Calculated properties

- ordered Ge₀.₅Si₀.₅O₂ (Cmmm), (010) surface, 9.2 Å film: DFT-r2SCAN electron affinity 5.04 eV
- Cd₂AsI (P3m1), freestanding sheet, 1 layer: DFT (LDA) (remark: doubtful) electron affinity 4.07 eV
- In2GaAl2As5 (R3m), (11-20) surface, 8.3 Å film: vdW-DF-cx electron affinity 3.84 eV
- rock-salt cadmium oxide, (001) surface, 4.7 Å film: r2SCAN+D3(BJ) electron affinity 4.60 eV
- zinc-blende magnesium selenide (F4̄3m), (110) surface, 12.6 Å film: PBEsol+D3 electron affinity 3.72 eV
- titanium dioxide (TiO₂) (P3₁21), (101̄1) surface, 3.9 Å film: WC electron affinity 4.77 eV; vs experiment: TiO2 (rutile, P42/mnm): electron affinity 4 eV (single crystal, derived from Au barrier height, assuming effective mass 9 m0, Au Schottky barrier)
- cesium triiodide (CsI₃) (Pnma), (001) surface, 15.7 Å film: PW91 electron affinity 4.28 eV
- WSSe (P3̄m1), freestanding sheet, 5 layers: LDA+SOC (remark: doubtful) electron affinity 3.98 eV
- β-silicon nitride, (0001) surface, 4.4 Å film: DFT-PBEsol electron affinity 4.59 eV; vs experiment: Si3N4 (amorphous): electron affinity 2.1 eV
- GeSc2Se2Te2 (Imm2), (100) surface, 8.5 Å film: DFT-HSE06 electron affinity 3.77 eV
- Ti2N2O (Cmc21), (110) surface, 10.3 Å film: DFT-PBEsol electron affinity 2.59 eV
- Ge2SSe (Pmc21), sheet, 3 layers: HSE06@PBE (remark: doubtful) electron affinity 3.23 eV
- Ba2SnPbO6 (I4/m), (100) surface, 11.8 Å film: DFT-r2SCAN electron affinity 5.54 eV
- 3R-molybdenum disulfide, freestanding sheet, 4 layers: DFT-r2SCAN (remark: doubtful) electron affinity 4.27 eV; vs experiment: MoS2 (P63/mmc): electron affinity 4 eV
- Hf₃S₄Se₂ (Cm), freestanding sheet, 1 layer: PBE+D3(BJ) electron affinity 5.04 eV
- wurtzite CuI (P63mc), (10-10) surface, 14.5 Å film: rev-vdW-DF2 electron affinity 3.38 eV; vs experiment: CuI (F-43m): electron affinity 3 eV
- GaInS₃ (R32), (101̄0) surface, 7.3 Å film: DFT-PBEsol electron affinity 4.91 eV
- GeSb₂S₂Te₂ (R3m), freestanding sheet, 1 layer: optB88-vdW (remark: doubtful) electron affinity 3.97 eV
- In4TeSeS2, neutral Te-on-S antisite (site 1 of 2) in a sheet, 32-atom cell: PBE+D3(BJ) (remark: doubtful) electron affinity 4.25 eV
- PdNa₂C₂ (P3̄m1), (112̄0) surface, 6.7 Å film: DFT-PBEsol electron affinity 3.46 eV
- Pt₂SnSe₆ (C2/m), freestanding sheet, 2 layers: DFT (LDA) electron affinity 4.95 eV
- Cs2PtC2 (P-3m1), (11-20) surface, 5.8 Å film: DFT-PBE electron affinity 0.68 eV
- 2H-tungsten ditelluride, freestanding sheet, 3 layers: DFT (LDA) electron affinity 3.94 eV
- AlGaNP (P3m1), (112̄0) surface, 6.9 Å film: MS2 electron affinity 3.54 eV
- Bi2Te2Se (R-3m), sheet, 2 layers: HSE06@PBE electron affinity 4.43 eV
- ordered Zr₀.₅Ti₀.₅O₂ (Pmn2₁), (100) surface, 7.8 Å film: DFT-PBEsol electron affinity 3.51 eV
- hafnium oxide (HfO₂) (P4₂/nmc), (100) surface, 5.4 Å film: DFT-PBEsol electron affinity 2.22 eV; vs experiment: HfO2 (phase not stated): electron affinity 2.7 eV
- SnTiS₄ (Imma), (110) surface, 7.5 Å film: HSE03 electron affinity 5.28 eV
- SnGeSi4 (Imm2), (010) surface, 8.0 Å film, hydrogen-capped: DFT (LDA) electron affinity 3.54 eV
- Ba₂Ag₂PBi (P6̄m2), (112̄0) surface, 9.4 Å film: PBE+D3 electron affinity 2.95 eV
- CsScF4 (I-4m2), (100) surface, 16.2 Å film: DFT-PBEsol electron affinity 2.41 eV
- ordered Ba₀.₅Sr₀.₅FCl (Imma), (110) surface, 6.5 Å film: revTPSS electron affinity 1.20 eV